Computed values

Task: estimate the PBE result for a (100) film of SiO2 (about 8 Å thick, with S for the outermost O).
Answer: nearest-neighbor distance averaged over all atoms 1.829 Å, vertical height h between the lowest and highest atoms 9.236 Å and separation between a replacement atom and the closest atom in the rest of the thin film 2.068 Å

Task: estimate the PBE result for BaAg2SnSe4 (001) [I222] (12.9 Å thick film).
Answer: nearest-neighbor distance averaged over all atoms 2.667 Å, film thickness t from the outermost nuclear positions 11.64 Å and minimum atomic pair distance r_min 2.507 Å

Task: estimate the PBE result for SrPtIn2 (001) [Cmcm] (16.0 Å thick film).
Answer: nearest-neighbor distance averaged over all atoms 2.887 Å, film thickness t from the outermost nuclear positions 15.12 Å and minimum atomic pair distance r_min 2.792 Å

Q: What does PBEsol give for the (110) surface of TiWSi4 [F222] (8.1 Å film)?
A: The nearest-neighbor distance averaged over all atoms is 2.476 Å, the film thickness t from the outermost nuclear positions is 7.310 Å and the minimum atomic pair distance r_min is 2.424 Å.

Task: estimate the PBEsol result for Heusler LuCu2In (110) [Fm-3m] (4.6 Å thick film).
Answer: nearest-neighbor distance averaged over all atoms 2.711 Å, film thickness t from the outermost nuclear positions 2.705 Å and minimum atomic pair distance r_min 2.695 Å

Task: estimate the PBEsol result for a (110) film of BeAlB (about 9 Å thick, with Zn for the outermost Al).
Answer: nearest-neighbor distance averaged over all atoms 2.085 Å, vertical height h between the lowest and highest atoms 6.985 Å and separation between a replacement atom and the closest atom in the rest of the thin film 2.124 Å

Task: estimate the PBEsol result for NiAl3 (010) [P2_1/m] (7.2 Å thick film).
Answer: nearest-neighbor distance averaged over all atoms 2.446 Å, film thickness t from the outermost nuclear positions 5.865 Å and minimum atomic pair distance r_min 2.339 Å

Q: What does PBEsol give for the (11-20) surface of PbSiGe2 [P3m1] (6.3 Å film)?
A: The nearest-neighbor distance averaged over all atoms is 2.498 Å, the film thickness t from the outermost nuclear positions is 4.916 Å and the minimum atomic pair distance r_min is 2.381 Å.

Q: What does PBEsol give for PdNiAgIn2 (11-20) [P3m1] (8.7 Å thick film)?
A: The nearest-neighbor distance averaged over all atoms is 2.623 Å, the film thickness t from the outermost nuclear positions is 6.853 Å and the minimum atomic pair distance r_min is 2.521 Å.

Q: What does PBEsol give for Zr2Ni2In (100) [P4/mbm] (10.7 Å thick film)?
A: The nearest-neighbor distance averaged over all atoms is 2.576 Å, the film thickness t from the outermost nuclear positions is 9.124 Å and the minimum atomic pair distance r_min is 2.451 Å.

Task: estimate the PBEsol result for WMo2 (001) [Fmmm] (20.0 Å thick film).
Answer: nearest-neighbor distance averaged over all atoms 2.684 Å, film thickness t from the outermost nuclear positions 17.59 Å and minimum atomic pair distance r_min 2.648 Å

Q: What does PBE give for GeZrO4 (010) [P2_1/m] (5.6 Å thick film)?
A: The nearest-neighbor distance averaged over all atoms is 1.841 Å, the film thickness t from the outermost nuclear positions is 4.602 Å and the minimum atomic pair distance r_min is 1.784 Å.

Q: What does rev-vdW-DF2 give for a two-dimensional crystal of r-BN (1-layer)?
A: The nearest-neighbor distance averaged over all atoms is 1.450 Å, the vertical height h between the lowest and highest atoms is 0.000 Å and the lattice constant a is 2.511 Å.

Task: estimate the PBEsol result for TiW6 (110) [C2/m] (13.0 Å thick film).
Answer: nearest-neighbor distance averaged over all atoms 2.639 Å, film thickness t from the outermost nuclear positions 12.02 Å and minimum atomic pair distance r_min 2.514 Å

Q: What does PBEsol give for CoNiCu2 (110) [Pmmm] (6.1 Å thick film)?
A: The nearest-neighbor distance averaged over all atoms is 2.401 Å, the film thickness t from the outermost nuclear positions is 4.117 Å and the minimum atomic pair distance r_min is 2.331 Å.

Q: What does r2SCAN give for AgCu2 (10-10) [P-3m1] (9.3 Å thick film)?
A: The nearest-neighbor distance averaged over all atoms is 2.516 Å, the film thickness t from the outermost nuclear positions is 7.583 Å and the minimum atomic pair distance r_min is 2.442 Å.